First-principles data

DFT-r2SCAN run on Mg₂Ni₃O₅ (space group #166) finished: largest atomic moment = 1.61 μB, magnetisation = 0.26 T, lead of parallel spins over the best other order = -112 meV per magnetic atom
r2SCAN+U run on Ac₄NiMn₂PdO₁₂ (space group #148) finished: largest atomic moment = 2.95 μB, magnetisation = 0.46 T, lead of parallel spins over the best other order = 39 meV per magnetic atom
DFT-r2SCAN run on GdSc₂Be₃Si₃ (space group #187) finished: largest atomic moment = 7.17 μB, magnetisation = 0.00 T, size of the spin polarisation at Fermi level = 0.0 %, lead of parallel spins over the best other order = -4 meV per magnetic atom
r2SCAN+rVV10 run on Ca₃U₂Cl₁₂ (space group #147) (remark: the magnetic order is undecided) finished: largest atomic moment = 2.74 μB, magnetisation = 0.17 T, lead of parallel spins over the best other order = 0.0 meV per magnetic atom
r2SCAN+U run on Ba₂Co₂O₅ (space group #14) finished: largest atomic moment = 2.64 μB, magnetisation = 0.00 T, lead of parallel spins over the best other order = -202 meV per magnetic atom
r2SCAN+U run on Cs₂NiF₅ (space group #123) finished: largest atomic moment = 0.91 μB, magnetisation = 0.00 T, lead of parallel spins over the best other order = -65 meV per magnetic atom
r2SCAN+rVV10 run on Tl₂MnCr₂O₆ (space group #15) (remark: the magnetic order is undecided) finished: largest atomic moment = 2.54 μB, magnetisation = 0.00 T, lead of parallel spins over the best other order = -32 meV per magnetic atom
PBE+U run on MnF3 (space group R-3) finished: largest atomic moment = 4.07 μB, magnetisation = 0.81 T, lead of parallel spins over the best other order = 52 meV per magnetic atom; vs experiment: MnF3 (monoclinic, C2/c): ordered moment 4 μB (for Mn, 4.2 K)
DFT-r2SCAN run on RaMnCrO₄ (space group #9) finished: largest atomic moment = 3.80 μB, magnetisation = 0.30 T
DFT-r2SCAN run on K₄VP₂I₂ (space group #84) (remark: the magnetic order is undecided) finished: largest atomic moment = 1.18 μB, magnetisation = 0.03 T, lead of parallel spins over the best other order = 0.0 meV per magnetic atom
r2SCAN+U run on LiTi₂F₆ (space group #22) finished: largest atomic moment = 1.34 μB, magnetisation = 0.00 T, lead of parallel spins over the best other order = -27 meV per magnetic atom
r2SCAN+U run on K₄NiPd₃F₁₂ (space group #229) finished: largest atomic moment = 1.70 μB, magnetisation = 0.00 T